DFT results

Within the RPA on formation and cohesion (on r2SCAN's orbitals), monoclinic As1 Sc3 Te2 [C2/m] (remark: from grey As) is found to have a formation energy by the RPA of -1.37 eV per atom.